Relaxed structures from a DFT study of Hf on Al's site next to interstitial H in Al2O3 (C2/m)

They can include metastable forms and reference structures, such as a clean host or a free molecule. Learned potentials proposed many of the starting structures, and made any amorphous part.

A periodic cell (Al75HHfO114, charge -1, net moment 1 μB), relaxed in DD-r2SCAN (33.2% exact exchange):
191
Lattice="1.3586 11.5454 -5.41 -10.3475 5.7727 -5.41 3.1359 7.2159 10.82" pbc="T T T"
Al -8.356 14.386 -9.204
Al -8.357 17.291 -9.207
O -7.978 11.919 -7.58
O -7.963 14.524 -7.511
O -7.942 17.343 -7.522
Al -5.166 12.986 -7.005
Al -5.15 15.87 -7
Hf -7.995 10.099 -6.683
O -4.228 11.554 -6.706
O -4.221 14.429 -6.72
Al -2.401 14.426 -6.393
Al -8.261 15.927 -6.39
Al -8.284 13.12 -6.34
O -0.602 11.526 -5.769
O -6.43 15.898 -5.763
O -6.427 18.763 -5.766
O -6.42 13.045 -5.743
O -6.241 10.102 -5.551
O -2.548 15.876 -5.052
O -8.364 8.575 -5.021
O -2.574 10.102 -5.046
O -8.363 11.625 -5.025
O -2.555 12.995 -5.042
O -8.417 14.476 -5.029
Al -6.575 5.757 -4.407
Al -0.757 10.097 -4.43
Al -0.738 12.986 -4.431
Al -6.573 14.446 -4.412
Al -6.588 17.324 -4.42
Al -6.594 20.205 -4.418
Al -6.573 8.642 -4.347
Al -6.573 11.562 -4.35
O 1.067 10.076 -4.094
O 1.083 12.977 -4.092
O -4.751 14.448 -4.086
O -4.762 17.33 -4.099
O -4.752 8.637 -4.025
O -4.752 11.574 -4.028
Al -3.81 7.203 -3.796
Al -3.846 10.105 -3.8
Al -3.817 13.01 -3.788
Al -3.824 15.891 -3.814
O -6.891 4.319 -3.284
O -6.893 7.188 -3.261
O -1.071 8.66 -3.305
O -1.062 11.548 -3.296
O -6.892 13.018 -3.265
O -1.042 14.434 -3.307
O -6.899 15.887 -3.292
O -6.912 18.762 -3.295
O -6.92 21.643 -3.293
O -6.934 10.104 -3.226
O -3.436 4.323 -2.11
O -3.428 7.211 -2.097
O -3.437 10.109 -2.1
O -3.424 13.002 -2.093
O -3.42 15.876 -2.129
O -3.427 18.762 -2.131
Al -0.691 5.797 -1.639
Al -6.496 7.208 -1.576
Al -0.687 8.687 -1.609
Al -6.5 10.105 -1.556
Al -0.677 11.564 -1.6
Al -6.496 13.001 -1.577
Al -0.653 14.438 -1.613
Al -6.507 15.881 -1.596
Al -0.637 17.316 -1.635
Al -6.519 18.75 -1.597
Al -6.528 21.626 -1.598
O 0.203 4.328 -1.448
O 0.29 15.873 -1.35
O -5.569 5.764 -1.3
O 0.223 7.249 -1.295
O -5.574 8.656 -1.29
O 0.251 10.125 -1.308
O -5.573 11.553 -1.291
O 0.271 12.995 -1.32
O -5.566 14.444 -1.318
O -5.564 17.32 -1.335
O -5.584 20.191 -1.328
Al -3.749 5.766 -0.982
Al -3.753 8.662 -0.981
Al -3.754 11.557 -0.971
Al 2.101 13.007 -0.993
Al -3.746 14.449 -0.976
Al -3.729 17.317 -1.002
Al -3.758 20.177 -0.98
O -1.943 2.879 -0.365
O -1.94 5.773 -0.369
O -1.952 8.674 -0.357
O -1.947 11.553 -0.353
O -7.794 12.982 -0.368
O -1.925 14.43 -0.372
O -1.915 17.319 -0.421
O -7.793 10.102 -0.346
O 1.952 14.418 0.348
O -3.887 15.875 0.332
O -3.89 18.759 0.33
O -3.912 7.218 0.365
O -3.922 10.11 0.376
O 1.936 11.554 0.361
O -3.917 13 0.383
O -3.922 21.624 0.379
Al -2.079 4.324 0.964
Al -2.094 7.213 0.977
Al -2.11 10.104 0.993
Al -7.961 11.545 0.99
Al -2.1 12.991 0.996
Al -2.049 15.867 0.953
Al -2.045 18.769 0.954
O -0.221 15.842 1.247
O -6.264 17.314 1.211
O -0.241 4.322 1.266
O -0.272 7.208 1.308
O -6.129 8.671 1.315
O -0.286 10.099 1.31
O -6.134 11.561 1.321
O -0.271 12.978 1.301
O -6.138 14.461 1.271
O -0.216 18.796 1.259
O -6.146 20.167 1.265
Al 0.677 2.872 1.584
Al 0.68 5.77 1.581
Al -5.194 7.23 1.596
Al 0.638 8.657 1.601
Al -5.203 10.12 1.613
Al 0.649 11.537 1.591
Al -5.211 13.025 1.625
Al 0.674 14.412 1.586
Al -5.182 15.95 1.578
Al 0.634 17.316 1.586
Al -5.186 18.68 1.574
O -2.134 17.318 2.029
O -2.395 5.763 2.089
O -2.411 8.653 2.111
O -2.415 11.543 2.121
O -2.379 14.435 2.106
O -2.378 20.198 2.108
H -4.334 17.314 2.26
O -4.84 15.494 3.245
O 1.056 2.89 3.286
O 1.055 5.772 3.283
O 1.048 8.652 3.281
O -4.806 10.071 3.305
O 1.038 11.542 3.28
O -4.827 12.889 3.32
O 1.041 14.432 3.28
O 1.026 17.316 3.285
O 1.058 20.2 3.303
Al -2.014 8.653 3.804
Al -2.027 11.54 3.817
Al -2.038 14.432 3.814
Al -2.026 17.318 3.779
O -1.075 7.214 4.065
O -1.089 10.098 4.086
O -6.962 11.519 4.106
O -1.099 12.985 4.09
O -6.991 14.396 4.122
O -1.098 15.865 4.108
Al 0.746 4.335 4.412
Al 0.741 7.212 4.415
Al 0.735 10.093 4.403
Al -5.13 11.483 4.444
Al 0.722 12.992 4.401
Al 0.714 15.871 4.414
Al 0.718 18.756 4.424
Al -5.152 14.294 4.488
O -3.287 8.659 5.041
O 2.528 10.092 5.009
O 2.517 12.996 5.01
O 2.532 15.873 5.036
O -3.297 11.517 5.065
O -3.286 14.373 5.083
O 0.587 8.654 5.745
O 0.58 5.768 5.762
O 0.556 11.541 5.75
O -5.285 12.937 5.803
O 0.566 14.436 5.754
Al 2.401 8.66 6.374
Al -3.446 10.092 6.406
Al 2.328 11.543 6.377
Al 2.389 14.426 6.371
O -1.615 10.1 6.726
O -1.616 12.982 6.742
Al -0.661 8.671 7.01
Al -0.695 11.54 7.017
O 2.07 7.211 7.517
O 2.011 10.074 7.497
O 2.008 13.011 7.496
Al 2.447 7.185 9.216
Al 2.443 10.074 9.183

A periodic cell (Al75HHfO114, charge +2), relaxed in r2SCAN:
191
Lattice="1.3651 11.64 -5.4524 -10.4439 5.82 -5.4524 3.1743 7.275 10.9047" pbc="T T T"
Al -8.41 14.549 -9.292
Al -8.413 17.448 -9.288
O -8.028 11.631 -7.584
O -8.003 14.547 -7.585
O -8 17.451 -7.582
Al -5.213 13.092 -7.062
Al -5.237 16.006 -7.086
O -4.269 11.64 -6.777
O -4.284 14.556 -6.78
Al -8.32 10.18 -6.45
Al -8.322 13.094 -6.457
Al -2.459 14.514 -6.505
Al -8.332 15.997 -6.452
O -6.488 10.183 -5.824
O -0.589 11.626 -5.811
O -6.499 13.094 -5.817
O -6.498 15.999 -5.809
O -6.499 18.911 -5.804
O -8.454 8.714 -5.111
O -2.58 10.18 -5.089
O -8.457 11.65 -5.106
O -2.579 13.098 -5.077
O -8.503 14.546 -5.084
O -2.664 16.003 -5.125
Al -6.658 5.821 -4.46
Al -6.632 8.727 -4.471
Al -0.75 10.148 -4.454
Al -6.637 11.631 -4.468
Al -0.748 12.993 -4.463
Al -6.699 14.53 -4.46
Al -6.693 17.472 -4.453
Al -6.655 20.375 -4.443
O -4.81 8.729 -4.135
O 1.088 10.18 -4.123
O -4.81 11.628 -4.124
O 1.098 13.114 -4.102
O -4.856 14.502 -4.131
O -4.853 17.497 -4.13
Al -4.032 15.999 -4.006
Al -3.877 7.272 -3.856
Al -3.867 10.175 -3.842
Al -3.876 13.074 -3.83
O -6.986 4.366 -3.332
O -6.987 7.283 -3.326
O -1.077 8.712 -3.316
O -6.987 10.181 -3.326
O -1.067 11.605 -3.31
O -6.999 13.078 -3.319
O -6.964 16 -3.326
O -6.988 18.919 -3.315
O -6.974 21.826 -3.312
O -1.113 14.454 -3.211
H -2.489 16.01 -2.318
O -3.45 16.003 -2.241
O -3.47 4.362 -2.13
O -3.491 7.289 -2.143
O -3.468 10.183 -2.134
O -3.489 13.097 -2.118
O -3.488 18.912 -2.118
Al -0.637 5.835 -1.648
Al -6.588 7.283 -1.616
Al -0.666 8.724 -1.614
Al -6.573 10.188 -1.616
Al -0.666 11.615 -1.601
Al -6.571 13.094 -1.617
Al -6.594 16.004 -1.616
Al -6.57 18.914 -1.616
Al -6.568 21.818 -1.607
Al -0.601 14.499 -1.508
Al -0.6 17.516 -1.509
O -5.617 14.563 -1.353
O 0.286 16.007 -1.362
O 0.244 4.36 -1.279
O -5.656 5.819 -1.331
O 0.281 7.279 -1.317
O -5.638 8.731 -1.324
O 0.275 10.171 -1.319
O -5.631 11.642 -1.327
O 0.303 13.048 -1.297
O -5.617 17.444 -1.35
O -5.628 20.363 -1.32
Al -3.829 5.85 -1.052
Al -3.802 8.74 -1.005
Al -3.794 11.62 -0.999
Al 2.137 13.074 -0.975
Al -3.791 20.396 -0.999
Al -3.833 14.465 -0.913
Al -3.833 17.547 -0.914
O -1.957 2.825 -0.41
O -1.96 5.899 -0.409
O -1.959 8.74 -0.359
O -7.852 10.188 -0.352
O -1.963 11.652 -0.36
O -7.846 13.112 -0.355
O -1.978 14.573 -0.383
O -1.978 17.437 -0.385
O -3.96 16.007 0.316
O -3.948 7.268 0.375
O -3.95 10.189 0.363
O 1.95 11.634 0.371
O -3.954 13.093 0.384
O 1.952 14.557 0.371
O -3.952 18.919 0.384
O -3.947 21.82 0.362
Hf -2.018 4.363 1.029
Al -2.119 7.371 0.99
Al -2.123 10.214 1.002
Al -8.016 11.64 1.011
Al -2.119 13.089 1.025
Al -2.115 16.009 1.007
Al -2.118 18.934 1.023
O -0.273 7.254 1.349
O -6.18 8.737 1.331
O -0.287 10.196 1.323
O -6.181 11.641 1.327
O -0.282 13.11 1.32
O -6.17 14.551 1.312
O -0.272 16.006 1.3
O -6.176 17.461 1.311
O -0.281 18.899 1.316
O -6.183 20.374 1.327
O -0.066 4.365 1.401
Al -5.247 7.291 1.623
Al 0.649 8.744 1.617
Al -5.243 10.191 1.614
Al 0.654 11.649 1.615
Al -5.255 13.091 1.632
Al 0.672 14.555 1.626
Al -5.242 16.007 1.603
Al 0.673 17.455 1.624
Al -5.258 18.921 1.621
Al 0.803 2.85 1.653
Al 0.8 5.881 1.656
O -2.433 8.761 2.143
O -2.439 11.65 2.142
O -2.442 14.561 2.125
O -2.44 17.459 2.124
O -2.438 20.375 2.137
O -2.479 5.912 2.241
O 1.077 8.744 3.317
O -4.829 10.189 3.318
O 1.07 11.645 3.316
O -4.829 13.092 3.324
O 1.072 14.552 3.325
O -4.85 16.008 3.31
O 1.07 17.452 3.325
O 1.048 20.346 3.308
O 1.098 2.893 3.363
O 1.098 5.841 3.366
Al -2.025 14.552 3.836
Al -2.026 17.458 3.835
Al -2.031 8.759 3.852
Al -2.032 11.652 3.85
O -1.089 10.202 4.134
O -6.991 11.631 4.132
O -1.087 13.101 4.123
O -6.983 14.532 4.133
O -1.086 16.006 4.116
O -1.058 7.326 4.155
Al 0.784 4.368 4.481
Al 0.78 7.304 4.479
Al 0.749 10.197 4.454
Al -5.153 11.641 4.459
Al 0.752 13.096 4.453
Al -5.139 14.542 4.451
Al 0.751 15.997 4.458
Al 0.743 18.893 4.451
O -3.326 8.721 5.092
O 2.582 10.189 5.086
O -3.324 11.639 5.091
O 2.588 13.088 5.083
O -3.311 14.544 5.082
O 2.584 15.998 5.093
O 0.594 5.823 5.826
O 0.6 8.735 5.821
O 0.593 11.64 5.814
O -5.316 13.098 5.819
O 0.593 14.544 5.813
Al 2.429 8.728 6.449
Al -3.483 10.191 6.449
Al 2.423 11.639 6.432
Al 2.424 14.545 6.439
O -1.642 10.18 6.782
O -1.643 13.09 6.783
Al -0.707 8.719 7.049
Al -0.7 11.636 7.056
O 2.112 7.279 7.59
O 2.118 10.186 7.573
O 2.112 13.088 7.571
Al 2.517 7.261 9.295
Al 2.543 10.157 9.257

A periodic cell (Al75HHfO114), relaxed in r2SCAN:
191
Lattice="1.3651 11.64 -5.4524 -10.4439 5.82 -5.4524 3.1743 7.275 10.9047" pbc="T T T"
Al -8.386 17.429 -9.287
O -8.023 11.633 -7.587
O -8.01 14.546 -7.586
O -8.005 17.46 -7.576
Al -5.212 13.086 -7.074
Al -5.204 16.004 -7.07
O -4.275 11.631 -6.784
O -4.272 14.54 -6.786
Al -8.329 13.091 -6.458
Al -2.438 14.509 -6.465
Al -8.332 10.183 -6.447
Al -8.323 16.008 -6.449
O -6.496 10.18 -5.821
O -0.581 11.602 -5.836
O -6.503 13.088 -5.829
O -6.492 16.006 -5.819
O -6.497 18.916 -5.806
O -8.468 8.721 -5.096
O -2.581 10.167 -5.097
O -8.473 11.642 -5.102
O -2.591 13.053 -5.106
O -8.482 14.565 -5.091
O -2.712 16.005 -5.053
Al -6.648 5.814 -4.459
Al -6.645 8.727 -4.464
Al -0.738 10.13 -4.461
Al -6.647 11.634 -4.467
Al -0.707 12.955 -4.508
Al -6.678 14.537 -4.465
Al -6.677 17.481 -4.455
Al -6.649 20.375 -4.438
O -4.814 8.729 -4.136
O 1.109 10.162 -4.135
O -4.816 11.63 -4.135
O 1.143 13.069 -4.144
O -4.854 14.503 -4.15
O -4.85 17.509 -4.145
Al -3.879 7.275 -3.85
Al -3.872 10.181 -3.85
Al -3.872 13.08 -3.848
Al -4.047 16.005 -3.83
O -6.971 4.36 -3.324
O -6.974 7.272 -3.327
O -1.064 8.703 -3.322
O -6.977 10.182 -3.329
O -1.038 11.555 -3.332
O -6.998 13.084 -3.329
O -1.029 14.204 -3.277
O -6.946 16.006 -3.32
O -6.984 18.926 -3.307
O -6.962 21.833 -3.309
H -1.512 16.008 -2.32
O -3.485 4.364 -2.101
O -3.481 7.295 -2.146
O -9.313 8.715 -2.113
O -3.483 10.197 -2.142
O -3.497 13.106 -2.137
O -3.649 16.006 -2.136
O -3.495 18.91 -2.133
Al -0.673 2.905 -1.601
Al -0.674 5.828 -1.602
Al -6.586 7.281 -1.614
Al -0.643 8.748 -1.625
Al -6.571 10.19 -1.621
Al -0.645 11.673 -1.622
Al -6.6 13.088 -1.617
Al -0.678 14.614 -1.576
Al -6.58 16.007 -1.6
Al -0.679 17.406 -1.578
Al -6.584 18.927 -1.603
Al -6.561 21.827 -1.607
O 0.252 4.366 -1.286
O -5.638 5.828 -1.334
O 0.274 7.281 -1.327
O -5.641 8.734 -1.336
O 0.285 10.203 -1.324
O -5.642 11.645 -1.333
O 0.285 13.128 -1.286
O -5.67 14.536 -1.308
O 0.403 16.01 -1.281
O -5.666 17.474 -1.297
O -5.631 20.373 -1.318
Al -3.805 5.86 -1.014
Al -3.805 8.753 -1.011
Al -3.798 11.653 -1.005
Al 2.115 13.103 -0.98
Al -3.83 14.548 -0.987
Al -3.825 17.466 -0.986
Al -3.786 20.369 -1.003
O -1.981 2.849 -0.369
O -1.982 5.882 -0.371
O -1.947 8.773 -0.389
O -7.839 10.192 -0.35
O -1.954 11.664 -0.378
O -7.865 13.105 -0.347
O -1.983 14.558 -0.343
O -1.983 17.459 -0.344
O -3.957 7.32 0.344
O -3.948 10.21 0.352
O 1.96 11.645 0.376
O -3.959 13.102 0.362
O 1.982 14.553 0.388
O -3.971 16.007 0.374
O -3.958 18.915 0.365
O -3.938 21.815 0.359
Al -2.073 7.421 0.941
Al -2.106 10.25 0.985
Al -8.015 11.65 1.011
Al -2.119 13.122 0.993
Al -2.137 16.01 1.006
Al -2.123 18.908 0.992
Hf -2.209 4.368 1.294
O -0.224 7.303 1.306
O -6.175 8.745 1.327
O -0.262 10.214 1.318
O -6.176 11.649 1.328
O -0.277 13.114 1.336
O -6.187 14.553 1.338
O -0.284 16.007 1.322
O -6.193 17.458 1.342
O -0.285 18.905 1.329
O -6.18 20.361 1.326
O -0.162 4.367 1.4
Al 0.74 2.866 1.639
Al 0.741 5.868 1.64
Al -5.235 7.294 1.607
Al 0.682 8.766 1.62
Al -5.234 10.197 1.608
Al 0.666 11.666 1.62
Al -5.242 13.102 1.613
Al 0.672 14.562 1.612
Al -5.253 16.006 1.623
Al 0.664 17.456 1.606
Al -5.246 18.907 1.612
Al -5.226 21.805 1.608
O -2.405 8.822 2.115
O -2.43 11.675 2.13
O -2.448 14.559 2.141
O -2.451 17.46 2.138
O -2.437 20.366 2.124
O -2.397 6.172 2.173
O 1.129 5.844 3.341
O 1.071 8.741 3.329
O -4.833 10.185 3.315
O 1.069 11.643 3.328
O -4.836 13.096 3.32
O 1.067 14.549 3.322
O -4.847 16.007 3.326
O 1.062 17.448 3.315
O 1.057 20.348 3.308
Al -2.016 8.706 3.826
Al -2.023 11.632 3.837
Al -2.026 14.543 3.84
Al -2.034 17.45 3.837
O -1.089 10.176 4.133
O -6.982 11.637 4.131
O -1.09 13.09 4.133
O -6.991 14.551 4.133
O -1.092 15.999 4.126
O -1.083 7.252 4.162
Al 0.736 18.893 4.443
Al 0.816 4.37 4.473
Al 0.747 7.279 4.476
Al 0.745 10.188 4.467
Al -5.142 11.636 4.452
Al 0.746 13.096 4.461
Al -5.148 14.546 4.455
Al 0.748 15.998 4.452
O -3.318 8.719 5.076
O 2.573 10.19 5.101
O -3.313 11.633 5.085
O 2.572 13.099 5.1
O -3.315 14.543 5.087
O 2.586 15.994 5.088
O 0.614 5.83 5.842
O 0.59 8.733 5.826
O 0.586 11.64 5.829
O -5.297 13.081 5.813
O 0.589 14.547 5.816
Al -3.476 10.178 6.44
Al 2.42 8.732 6.456
Al 2.415 11.635 6.459
Al 2.422 14.53 6.452
O -1.639 10.183 6.786
O -1.636 13.089 6.786
Al -0.712 8.719 7.055
Al -0.699 11.635 7.082
O 2.112 7.281 7.594
O 2.099 10.185 7.598
O 2.097 13.087 7.596
Al 2.533 7.27 9.287

A periodic cell (Al75HHfO114, charge -1, net moment 1 μB), relaxed in r2SCAN:
191
Lattice="1.3651 11.64 -5.4524 -10.4439 5.82 -5.4524 3.1743 7.275 10.9047" pbc="T T T"
Al -8.44 14.505 -9.277
Al -8.441 17.434 -9.279
O -8.057 12.01 -7.637
O -8.041 14.64 -7.571
O -8.02 17.484 -7.582
Al -5.217 13.089 -7.06
Al -5.2 15.999 -7.054
O -4.272 11.645 -6.759
O -4.265 14.545 -6.773
Hf -8.068 10.182 -6.74
Al -8.364 13.225 -6.388
Al -2.429 14.544 -6.446
Al -8.34 16.056 -6.443
O -0.614 11.621 -5.815
O -6.484 13.151 -5.789
O -6.493 16.027 -5.81
O -6.49 18.916 -5.812
O -6.312 10.184 -5.591
O -8.444 8.646 -5.06
O -2.601 10.185 -5.084
O -8.442 11.719 -5.063
O -2.582 13.101 -5.081
O -8.496 14.594 -5.067
O -2.575 16.006 -5.092
Al -0.767 10.18 -4.462
Al -0.75 13.092 -4.464
Al -6.65 17.465 -4.453
Al -6.656 20.37 -4.451
Al -6.637 5.805 -4.44
Al -6.639 8.714 -4.379
Al -6.639 11.655 -4.381
Al -6.635 14.564 -4.445
O -4.801 8.709 -4.06
O 1.072 10.16 -4.126
O -4.8 11.667 -4.062
O 1.088 13.084 -4.124
O -4.797 14.566 -4.119
O -4.808 17.472 -4.133
Al -3.851 7.263 -3.827
Al -3.886 10.188 -3.831
Al -3.857 13.115 -3.819
Al -3.863 16.021 -3.845
O -6.954 4.355 -3.309
O -6.957 7.247 -3.285
O -1.082 8.73 -3.33
O -1.074 11.643 -3.321
O -6.956 13.124 -3.29
O -1.054 14.553 -3.333
O -6.962 16.016 -3.318
O -6.975 18.915 -3.32
O -6.983 21.82 -3.317
O -7.001 10.186 -3.247
O -3.461 18.916 -2.15
O -3.47 4.357 -2.128
O -3.462 7.27 -2.116
O -3.471 10.192 -2.118
O -3.459 13.108 -2.112
O -3.455 16.006 -2.148
Al -0.692 5.843 -1.65
Al -6.553 7.266 -1.588
Al -0.692 8.757 -1.621
Al -6.558 10.188 -1.566
Al -0.682 11.658 -1.612
Al -6.553 13.107 -1.589
Al -0.658 14.556 -1.626
Al -6.564 16.011 -1.608
Al -0.641 17.458 -1.649
Al -6.577 18.904 -1.609
Al -6.586 21.804 -1.61
O 0.213 4.363 -1.452
O 0.291 16.003 -1.36
O -5.619 5.81 -1.311
O 0.226 7.308 -1.304
O -5.624 8.726 -1.3
O 0.252 10.208 -1.318
O -5.623 11.648 -1.3
O 0.273 13.101 -1.329
O -5.617 14.562 -1.327
O -5.615 17.462 -1.345
O -5.635 20.357 -1.338
Al -3.782 5.813 -0.992
Al -3.787 8.732 -0.991
Al -3.788 11.651 -0.981
Al 2.118 13.113 -1.002
Al -3.781 14.567 -0.987
Al -3.762 17.459 -1.013
Al -3.793 20.343 -0.99
O -1.96 2.904 -0.369
O -1.957 5.82 -0.374
O -1.97 8.745 -0.36
O -1.965 11.648 -0.356
O -7.863 13.089 -0.37
O -1.942 14.548 -0.376
O -1.933 17.461 -0.43
O -7.863 10.185 -0.348
O -3.92 16.005 0.333
O -3.924 18.913 0.332
O -3.945 7.277 0.368
O -3.955 10.192 0.379
O 1.954 11.648 0.364
O -3.95 13.107 0.387
O 1.97 14.535 0.352
O -3.956 21.802 0.381
Al -2.096 4.36 0.973
Al -2.111 7.273 0.986
Al -2.127 10.187 1.003
Al -8.029 11.64 1
Al -2.118 13.098 1.006
Al -2.065 15.996 0.959
Al -2.061 18.924 0.961
O -6.317 17.456 1.221
O -0.243 4.357 1.277
O -0.273 7.267 1.317
O -6.182 8.742 1.325
O -0.287 10.182 1.32
O -6.187 11.655 1.331
O -0.272 13.084 1.312
O -6.188 14.581 1.283
O -0.221 15.971 1.256
O -0.217 18.95 1.268
O -6.196 20.331 1.277
Al 0.682 2.896 1.596
Al 0.685 5.817 1.593
Al -5.24 7.289 1.607
Al 0.644 8.729 1.614
Al -5.249 10.202 1.625
Al 0.655 11.632 1.603
Al -5.257 13.131 1.637
Al 0.681 14.53 1.598
Al -5.225 16.082 1.59
Al 0.64 17.458 1.598
Al -5.229 18.832 1.586
O -2.15 17.46 2.038
O -2.414 5.811 2.105
O -2.429 8.725 2.128
O -2.433 11.637 2.139
O -2.399 14.554 2.122
O -2.397 20.363 2.125
H -4.372 17.457 2.277
O 1.068 2.914 3.311
O 1.067 5.819 3.308
O 1.06 8.724 3.307
O -4.845 10.154 3.329
O 1.05 11.637 3.306
O -4.866 12.998 3.346
O 1.053 14.55 3.306
O -4.881 15.628 3.273
O 1.04 17.458 3.31
O 1.07 20.365 3.328
Al -2.025 8.725 3.834
Al -2.039 11.636 3.848
Al -2.051 14.554 3.844
Al -2.048 17.46 3.804
O -1.08 7.274 4.097
O -1.094 10.181 4.119
O -7.019 11.615 4.139
O -1.104 13.093 4.123
O -1.104 15.998 4.14
O -7.046 14.515 4.155
Al 0.757 4.37 4.445
Al 0.752 7.272 4.449
Al 0.746 10.176 4.436
Al 0.733 13.099 4.434
Al 0.724 16.002 4.447
Al -5.171 11.579 4.476
Al -5.193 14.414 4.524
Al 0.728 18.908 4.456
O 2.556 10.175 5.049
O 2.544 13.103 5.05
O -3.311 8.73 5.079
O -3.322 11.612 5.104
O -3.312 14.491 5.122
O 2.559 16.003 5.076
O 0.592 5.815 5.808
O 0.6 8.726 5.792
O 0.568 11.636 5.797
O -5.325 13.044 5.849
O 0.578 14.554 5.8
Al 2.43 8.732 6.427
Al 2.356 11.638 6.43
Al 2.418 14.544 6.424
Al -3.47 10.175 6.457
O -1.623 10.183 6.777
O -1.625 13.088 6.794
Al -0.662 8.743 7.064
Al -0.696 11.635 7.071
O 2.098 7.271 7.578
O 2.04 10.158 7.559
O 2.038 13.117 7.558
Al 2.48 7.245 9.289
Al 2.48 10.159 9.258
